- BaCaAuAs (F-43m): PET-OMAD-S (machine-learned potential) shear modulus (Hill average) 16.69 GPa, Young's modulus (Hill average) 44.61 GPa, elastic constant C11 91.36 GPa, elastic constant C12 22.59 GPa, elastic constant C44 9.81 GPa, Poisson's ratio (Hill average) 0.337
- Y2PtCuAl4 (Amm2): PET-MAD-S 1.6 (machine-learned potential) shear modulus (Hill average) 52.88 GPa, Young's modulus (Hill average) 131.9 GPa, Poisson's ratio (Hill average) 0.247, longitudinal speed of sound in a polycrystal 5.086 km/s, transverse speed of sound in a polycrystal 2.948 km/s, elastic Debye temperature 367.8 K